| compound | system | theory | remark | transition state energy E_TS (referenced to the free gas and pristine glass) [eV] |
|---|---|---|---|---|
| a-Si:H with C_H = 10 at.% (simulation cell: H12Si108) | reaction Si-H + H2S → Si-SH + H2 of one molecule with one Si-H bond, lowest found in a search over such bonds | rev-vdW-DF2 on r2SCAN+rVV10 geometries | barely checked against measurements; a learned potential made the glass; some cells of the glass have a lower form; probably about 0.2 eV too low, to judge by coupled cluster on molecules; a higher saddle may lie on the way; the gap nearly closes, so one determinant may be unreliable | 0.35 |